(010)-oriented WRuCu2Al6 surface (Amm2), 4.3 Å film / PET-OMAD-S (machine-learned potential) / γ_surf: 1.55 J/m2